Tricarbonyl(2,3-dimethylbutadiene)ruthenium adsorbed on a full inhibitor layer of butanethiol (bound by BuSH → C4H9S* + ½ H2; 5.6 per nm²) on clean TiN(100) (10 Pa gas pressure, 1.78 nm² cell) was studied in transition-state theory on optB88-vdW//r²SCAN+rVV10 (remark: not checked against measurements; its electronic state is in doubt; the reference layer relaxed to a lower form; with estimated vibrations), where its log10 of the equilibrium fractional coverage by the intact molecule at 250 °C, ignoring reactions equals -9.5.